In the lab, unstrained HgO (montroydite, Pnma) shows a refractive index of 2.5 (at 589 nm).
Task: estimate the r2SCAN+D3(BJ)-ATM result for hexagonal mercuric oxide (+1.5% [11̄00] uniaxial strain).
Answer: wavenumber of the lowest-lying optical phonon at the Brillouin zone centre (negative if imaginary) 39.19 cm^-1, mean high-frequency relative permittivity 5.452 and long-wavelength refractive index n_∞ averaged over polarisation directions 2.335